Calculated properties

When NiMoF6 (#148) (uniaxially strained by +2.4% along [0001], zero transverse strain) is calculated with LDA+U, the magnetic moment is 0.00 μB per atom.